Computed values

orthorhombic SrPtIn4 in #63, (0 1 0) slab by r²SCAN (remark: on (010), next to In and Sr) -> r²SCAN barrier height E_b for dissociative chemisorption of gaseous N2 2.29 eV, r²SCAN barrier height ΔE‡ for dissociating adsorbed N2 2.54 eV, r²SCAN transition state energy for dissociative chemisorption of N2 2.290 eV